Simulation summary

DFT-r2SCAN run on Cu2S3 in P-3m1 finished: volume = 16.4 Å³ per atom
DFT-r2SCAN run on GaPtNi2 in I-4m2, no. 119 finished: formation energy = -0.36 eV per atom